Simulation summary

Crystal	Space group	System	Theory	Result
orthorhombic CuLaBaS2Se	Cmcm, no. 63	-	HSE06	computed minimum vertical band gap 2.348 eV
orthorhombic AlHg2CuTe4	Pmn21, no. 31	-3% axial strain along [100] at fixed cross-section	GW (G0W0 from HSE06)	computed minimum vertical band gap 0.926 eV; median optical transition energy 4.286 eV